{"formula": "LiBSe2", "sg": "P-4m2", "xc": "r2SCAN+rVV10", "density [g/cm^3]": 4.17, "E_compound − E_competing phases [meV/atom]": 134, "cohesive energy [eV atom⁻¹]": 3.87}